Calculated properties

Within DFT-PBEsol, a-Ta<sub>2</sub>N (melt-and-quench method) (remark: a learned potential made the glass) is found to have an electronic density of states at the Fermi energy of 0.45 states/(eV atom) and an energy above the P-3m1 crystal of 0.291 eV/atom.
A self-supporting film (orientation (100), thickness 0.43 nm) of Mo<sub>2</sub>N in I4<sub>1</sub>/amd (2-layer slab) was studied in PBEsol + non-self-consistent spin-orbit coupling on rescaled r2SCAN geometries, where its N(E<sub>F</sub>) equals 0.964 states/(eV atom).
Within PBEsol on rescaled r2SCAN geometries, a self-supporting film (orientation (111), thickness 1.24 nm) of NiSi<sub>2</sub> in Fm-3m (12 atomic planes, both surfaces ending in Si 0.78 Å above the adjacent Ni plane as cut, ordered F overlayer adsorbed on the upper surface at a coverage of 8 atoms nm⁻²) is found to have a density of states at the Fermi energy per conductor atom of 0.238 states/(eV atom).
A self-supporting film (orientation (111), thickness 1.24 nm) of Cu in Fm-3m (6-layer slab) was studied in DFT (r2SCAN), where its N(E<sub>F</sub>) equals 0.297 states/(eV atom).
A free-standing 4.97 nm thick (0001) film of WC in P-6m2 (35 atomic layers, both faces W-terminated) was studied in PBEsol + non-self-consistent spin-orbit coupling on rescaled r2SCAN geometries, where its N(E<sub>F</sub>) equals 0.168 states/(eV atom).
Within PBEsol on rescaled r2SCAN geometries, an unsupported Ø 1.84 nm nanowire with [100] axial orientation, made of RuAl in Pm-3m (Al<sub>30</sub>Ru<sub>30</sub> per period, 60 atoms in total) (remark: functionals differ widely on its moments) is found to have a N(E<sub>F</sub>) of 0.853 states/(eV atom).
Within LDA on PBEsol geometries, H atoms randomly occupying interstitial sites in IrAl in Pm-3m (c = 11.8/100 per lattice site) (remark: a cell changed shape, which a film might not allow; not fully relaxed) is found to have a N(E<sub>F</sub>) of 0.24 states/(eV atom).
Within PBEsol on rescaled r2SCAN geometries, an unsupported Ø 0.44 nm nanowire with [001] axial orientation, made of MoSi<sub>2</sub> in I4/mmm (Mo<sub>3</sub>Si<sub>6</sub> per period, 9 atoms in total) (remark: partly reconstructed from the ideal cut) is found to have a N(E<sub>F</sub>) of 0.702 states/(eV atom).
A free-standing 1.88 nm thick (110) film of Nb in Im-3m (8 atomic layers) was studied in RPBE on rescaled r2SCAN geometries, where its N(E<sub>F</sub>) equals 1.43 states/(eV atom).
Within DFT-PBEsol, randomly placed Si atoms on Ru sites in Ru in P63/mmc (3.1 per 100 lattice sites) is found to have a N(E<sub>F</sub>) of 0.79 states/(eV atom).
a-CaSi<sub>2</sub> (melt-and-quench method) was studied in DFT-PBEsol (remark: a learned potential made the glass), where its electronic density of states at the Fermi energy equals 0.25 states/(eV atom) and its energy above the R-3m crystal equals 0.167 eV/atom.
Within RPBE on rescaled r2SCAN geometries, an unsupported Ø 0.83 nm nanowire with [2-1-10] axial orientation, made of MoP in P-6m2 (Mo<sub>6</sub>P<sub>6</sub> per period, 12 atoms in total) (remark: functionals differ widely on its moments) is found to have a N(E<sub>F</sub>) of 0.718 states/(eV atom).